OH-terminated amorphous SiO2 (4.1 OH nm⁻²), etch step (*O)2Si(OH)2 + H2O(g) + H2O(g) → (*O)Si(OH)3 + *OH + H2O(g) (H2O breaking the Si-O back bond, with a second H2O as the proton's relay; once the site has reacted with 1 H2O), Si center with Si-O distances of 1.61, 1.63, 1.63 and 1.63 Å before reaction, 1.63 Å bond cleaved, 1.45 nm² simulation cell / rev-vdW-DF2//r²SCAN+rVV10 (remark: r2SCAN+rVV10 missed its lab check on barriers; a barrierless path may exist; one patch of a glass that a learned potential made; one site of one small amorphous model; the surface is metastable, as it has a lower form) / activation barrier relative to the adsorbed reactants 1.36 eV / E(TS) − E(separated reactants) -0.02 eV / transition-state energy relative to the adsorbed products 0.78 eV
(100) silicon with a 2×1 dimer reconstruction and every dimer atom singly H-terminated, etch step (*Si)2(*SiH)SiF + HF(g) → (*Si)(*SiH)SiF2 + *SiH (HF breaking the Si-Si back bond; doped with As; As in place of a subsurface Si, two bonds from the site), 1.18 nm² supercell / HSE06-D3(BJ)//r²SCAN+rVV10 (remark: r2SCAN+rVV10 missed its lab check on barriers; a lower path may exist; a state is metallic, and so sensitive to the k-mesh; for very heavy doping, and the dopant's effect is uncertain by about 0.1 eV; its electronic state is in doubt) / activation barrier relative to the adsorbed reactants 1.77 eV / E(TS) − E(separated reactants) 1.44 eV / backward activation energy E_a,b 1.97 eV